Calculated properties

alpha-cristobalite SiO$_2$ (101) surface carrying 4.9 × 10¹⁴ single silanols/cm², band of the O-H stretch of OH bonded to Si (one mode per cell) at the reacting site after the step O-HfI3* + H → O-HfI2* + HI (earlier: HfI4 binds at O-H and loses I as HI), cell area 1.6 nm² by DFT-PBEsol (remark: not checked against measurements; the product may have lower forms) → surface-normal component of the infrared intensity per cell 51 km/mol